Computed values

The point defect C_{O} in beta-gallia (in its lowest form at each charge) was studied in r²SCAN (remark: the supercell may bias an open shell's anisotropy; not checked against measurements), where its lowest principal value of the elastic dipole tensor for q = -1, E_F = E_VBM (positive = expansive) equals 3.1 eV, its median eigenvalue of P_ij for q = -1 and E_F = E_v (positive = lattice expansion) equals 6.9 eV and its highest elastic dipole principal value for the defect with charge -1, Fermi level at the top of the valence band (expansion positive) equals 10.4 eV.
the gas-phase reaction GeMe3(NHiPr) → GeHMe3 + HN=CMe2 was studied in ωB97M-V//PBE0-D3(BJ) (remark: not checked against measurements), where its 298 K reaction enthalpy equals 87.2 kJ mol⁻¹, its Gibbs free energy of reaction at 298 K and 1 bar equals 38 kJ mol⁻¹, its Gibbs free energy of reaction at 500 K and 1 bar equals 2 kJ mol⁻¹ and its Gibbs free energy of reaction at 700 K and 1 bar equals -33 kJ mol⁻¹.
Within HISS, a complex of hydrogen with a Si dangling bond (back-bonded to 2 Si + 1 O) in the near-interface region of Al₂O₃ on Si(001) (0.6 Å into the Si from interface 1, the upper (001) face of Si against Al2O3) (remark: one site in one model; shallow levels aren't counted; a lower structure may be missing) is found to have a defect charge stable across the Si bandgap of 0.00 e.
Within CCSD(T)//PBE0-D3(BJ), the gas-phase reaction InMe(OH)2 → InMe(OH) + OH (remark: not checked against measurements) is found to have a bond dissociation enthalpy at 298 K of 368.6 kJ mol⁻¹.
Within rev-vdW-DF2, the band of the C-H stretch of CH3 bonded to O (one mode per cell) at the reacting site after the step O-H* + Hf(OMe)4 → O-Hf(OMe)3* + MeOH on hydroxylated α-Al₂O₃(0001) (15.3 bridging OH/nm²) (1.4 nm² cell) (remark: not checked against measurements; the product may have lower forms) is found to have a surface-normal component of the infrared intensity per cell of 7.6 km/mol.
Within r²SCAN molecular dynamics, the recoil ejection of N from the surface of bare β-Si3N4(10-10) (kick along the outward normal to the N atom, which has 2 N-Si bonds to the surface and is outermost, 1.32 nm² cell at 0 K, one trajectory after a recoil of 10.2 eV) is found to have a peak retarding force on the recoiling nitrogen atom of 7.93 eV/Å, a N height change z − z_0 at the peak restoring force of 0.80 angstrom, an exit angle relative to the surface normal as the nitrogen breaks free of 27 deg, a parallel kinetic energy E_∥ of N on clearing the surface of 0.25 eV, an E_k(slab) when the N gets clear of the surface of 0.68 eV and a greatest atomic displacement in the substrate at the instant the recoiling N escapes of 0.62 angstrom.
the gas-phase ligand exchange TaF5 + SiH2I2 → TaF4I + SiH2FI was studied in r²SCAN-D4//ωB97X-D3(BJ) (remark: not checked against measurements), where its activation enthalpy at 298 K relative to the separated reactants on the singlet surface equals 41.5 kJ mol⁻¹.
a vdW stack of 4 MoSe₂ layers in AbA-BaB-AcA-CaC registry (sites lettered from the bottom, anions in capitals) was studied in DFT-LDA (remark: not checked against measurements; the LDA lacks long-range dispersion), where its binding energy per interface between layers equals 13.35 meV/Å^2.
the electron-induced heterolytic cleavage SiHClI₂ → SiClI₂⁺ + H⁻ in the gas phase was studied in ωB97M-V//ωB97X-D3(BJ) (remark: not checked against measurements), where its thermochemical threshold E_th(0 K) equals 10.26 eV.
A loss peak (mostly the O-H stretch of weakly hydrogen-bonded OH bonded to Si) in the infrared difference spectrum (after less before, reacting groups only, field normal to the surface, 20 cm-1 line width) of the step O-H* + SiMe2(NMe2)2 → O-SiMe2(NMe2)* + HNMe2 on hydroxylated (101) face of α-cristobalite SiO₂ with 4.9 OH nm⁻² present as single silanols (1.6 nm² cell) was studied in r²SCAN+rVV10 (remark: not checked against measurements; the product may have lower forms), where its per-cell reduction in infrared intensity I_IR, from peak height as a single-line equivalent equals 30 km/mol.
Ta6 cluster adsorbed on clean TaC(100) (lowest form found, unreacted with the surface) was studied in r²SCAN+rVV10 (remark: this method missed its lab check; a larger cell may hold a lower, longer shape; the program warned about an electronic state), where its cluster binding energy per atom vs. separated adatoms on the surface (positive = bound) equals 1.86 eV, its ΔE for detaching one adatom to infinite separation on the surface equals 2.77 eV, its ΔE per atom relative to bulk metal equals 1.22 eV, its average binding energy per atom of the supported cluster, free-atom reference (positive = bound) equals 7.09 eV and its reaction energy for dissociation into adsorbed fragments of 4 and 2 atoms equals 2.34 eV.
gaseous AsOBr (name: bromooxoarsenic) was studied in CCSD(T)//ωB97X-D3(BJ) (remark: not checked against measurements), where its ionization energy without geometry relaxation equals 10.68 eV, its ionization energy (adiabatic) equals 10.57 eV, its vertical electron affinity (VEA) equals 1.44 eV, its electron affinity (adiabatic) equals 1.77 eV and its VDE of the anion equals 1.92 eV.